Compound & Symmetry & System & Method & Remark & Result \\
\hline
monoclinic ZrO2 & P21/c & vacancy of O next to a vacancy of Zr, charge -1, spin 1/2, on the O site with 3 Zr at a mean 2.09 Å, about C1 symmetry, nucleus: Zr with 7 O at 2.04 to 2.28 Å, 4.55 Å from the atom with the most spin & DD-PBE0 on HSE06 geometries & this charge is never the stable one & quadrupole interaction constant eQV_zz/h for zirconium-91 -23.6 MHz; net spin within the atom's Voronoi cell 0.000 electrons \\
ordered Hf0.5Zr0.5O2 & Pc & oxygen–zirconium divacancy (V(O)–V(Zr)), polar orthorhombic phase, Hf and Zr in alternate (001) planes, charge -3, spin 1/2, on the O site with 1 Hf and 2 Zr at a mean 2.11 Å, about C1 symmetry, nucleus: Zr with 6 O at 2.00 to 2.28 Å, with the most spin & HSE06 hybrid DFT & - & quadrupole interaction constant eQV_zz/h for zirconium-91 -36.4 MHz; nuclear quadrupole coupling asymmetry η 0.79; net spin within the atom's Voronoi cell 0.298 electrons; PAW-sphere s spin population of the atom 0.027 electrons; site-projected net spin of p character (PAW sphere) 0.007 electrons; d-orbital spin population in the atom's PAW sphere 0.122 electrons \\